Calculated properties

Co2Fe2ScB4 (P4_2mc, tetragonal) was studied in PBE, where its highest magnetic moment on any atom equals 0.20 Bohr magnetons, its μ0M equals 0.10 T, its magnitude of the spin polarisation P at the Fermi energy equals 50 % and its energy of the lowest non-ferromagnetic order relative to the ferromagnetic state equals 3 meV per magnetic atom.
Within r2SCAN, Pd3Ag3O8 (R-3m, rhombohedral) is found to have a highest magnetic moment on any atom of 0.34 Bohr magnetons, a μ0M of 0.07 T, a magnitude of the spin polarisation P at the Fermi energy of 99 % and an energy of the lowest non-ferromagnetic order relative to the ferromagnetic state of 30.4 meV per magnetic atom.